| Compound | Space group | Theory | Remark | Result |
|---|---|---|---|---|
| BaAgF6 | P-1 | r2SCAN | - | ratio of bulk to shear moduli (K/G) 1.93; v_l 3.72 km/s; shear sound velocity 2.06 km/s; mean sound speed 2.30 km/s; Θ_D 281 K; κ_L,min 0.74 W/m-K |
| monoclinic C₁₃H₁₄N₂O₄S₂ | P2₁ | r2SCAN+SOC | - | valence-band spin splitting 0.00 meV; SOC-induced conduction-band spin splitting 0.00 meV |
| monoclinic AgS₂ | Cc | r2SCAN shifted to the HSE06 gap | - | theoretical absorption threshold measured from the band-gap energy 0.15 eV; direct absorption edge (α = 10 μm⁻¹) 3.04 eV; optical absorption coefficient for vertical transitions at a wavelength of 589 nm 0.00 per μm; limiting efficiency of a 0.5-micrometre-thick solar cell based on the direct absorption spectrum 8.2 % |
| Rb7NaSi8 | Pa-3 | r2SCAN+SOC | - | valence-band spin splitting 0.00 meV; spin-splitting coefficient α_VB 0.00 eV Å; SOC-induced conduction-band spin splitting 0.00 meV; spin-splitting strength α in the conduction band 0.00 eV Å |
| monoclinic Na₃TmSc₂Se₆ | C2/m | r2SCAN | 4f levels left out | theoretical min. direct gap 2.39 eV |
| triclinic TlCeH₂Br₈ | P1̄ | r2SCAN+rVV10 | - | closest H–Br contact distance 1.48 Å; closest Ce–Br contact distance 2.76 Å; closest Tl–Br contact distance 2.91 Å |
| rhombohedral Ba₄ZrSe₆ | R3̄c | r2SCAN+rVV10 | - | VB1–VB2 splitting 0.00 eV |
| cubic TaZn₃ | Pm3̄m | r2SCAN | - | modulus of rigidity 83.4 GPa; Young modulus 210 GPa; Poisson ratio (ν) 0.26; ρ_calc 10.7 g/cm³; modulus of hydrostatic compression 146 GPa; elastic anisotropy (universal index) 0.35 |